DFT results

When Tl6WO12 in R-3 (+6.75% shear strain between [11-20] and [0001]) is calculated with DFT (LDA), the calculated lowest direct band-gap energy E_dir is 0.280 eV.